According to GGA-PBEsol, an In-on-Ge substitution in potassium germyl (space group P2<sub>1</sub>/m) (1 in 6) has a substitution energy of 1.3 eV.

According to SCAN+rVV10, a Te-on-vanadium substitution in 1T-vanadium disulfide (1 in 9) (remark: doubtful: it includes the strain energy of another functional's geometry) has a substitution energy of 3.6 eV.

According to PET-OMat-S (machine-learned potential), an As-on-Sb substitution in Nb<sub>5</sub>Ge<sub>2</sub>Sb (space group Fmmm) (1 in 4) has a substitution energy of -0.7 eV.

According to HSE, Pt substituting for V in tetragonal scheelite BiVO4 (space group I41/a) (1 in 4) (remark: doubtful: it includes the strain energy of another functional's geometry) has a substitution energy of 11.1 eV.

At the HSE level, an Y-on-La substitution in Ca<sub>3</sub>LaPd<sub>4</sub> (space group P4/mmm) (1 in 4) shows a substitution energy of -0.3 eV.

At the GGA-PBEsol level, Al substituting for Cd (site 3 of 4) in Cd4Hg3Te7 (space group C2) (1 in 8) shows a substitution energy of 0.8 eV.

According to MACE-MPA-0 (machine-learned potential), a Ti-on-Pd substitution (11-fold site) in Pd<sub>2</sub>Ge (space group P31m) (1 in 18) has a substitution energy of 0.0 eV.

At the HSE06+D3(BJ) level, a Lu-on-Hf substitution (site 1 of 2) in Hf<sub>2</sub>Ti<sub>2</sub>S<sub>5</sub>Se<sub>3</sub> (space group P3m1) (1 in 8) (remark: doubtful: it includes the strain energy of another functional's geometry) shows a substitution energy of 0.6 eV.